First-principles data

| crystal | symmetry | case | theory | result |
|---|---|---|---|---|
| wurtzite GaN | P63mc | Mn on Ga's site next to a vacancy of N, charge +1, spin 2, about Cs symmetry, nucleus: Ga with 4 N at 1.94 to 1.98 Å, 3.25 Å from the atom with the most spin | DD-PBE0 on HSE06 geometries | nuclear quadrupole coupling constant (NQCC) of gallium-69 10.4 MHz; integrated spin magnetization in the atom's Voronoi volume 0.008 electrons |
| monoclinic gallium(III) oxide | - | substitutional Mn impurity at the Ga site, charge -1, spin 5/2, on the Ga site with 6 O at a mean 2.00 Å, about Cs symmetry, nucleus: Ga with 4 O at 1.80 to 1.87 Å, 3.37 Å from the atom with the most spin, mean of 2 alike | HSE | nuclear quadrupole coupling constant (NQCC) of gallium-69 20.8 MHz; electric field gradient asymmetry parameter 0.18; integrated spin magnetization in the atom's Voronoi volume 0.005 electrons; site-projected net spin of s character (PAW sphere) 0.002 electrons; p-orbital spin population in the atom's PAW sphere 0.002 electrons; d-projected spin magnetization within the atom's PAW sphere 0.001 electrons |